Computed values

CrPt3As2 (Ibam) by r2SCAN (remark: not the ground state) → volume per atom 16 Å³ per atom
Zr2FeZn3 (P63/mmc) by r2SCAN (remark: doubtful) → volume per atom 16 Å³ per atom